## Mg14NiMnO16 (P4/mmm)
HSE06 results
max. abs. magnetic moment per Mn atom (within atomic spheres): 4.15 μ_B
max. abs. magnetic moment per Ni atom (within atomic spheres): 1.69 μ_B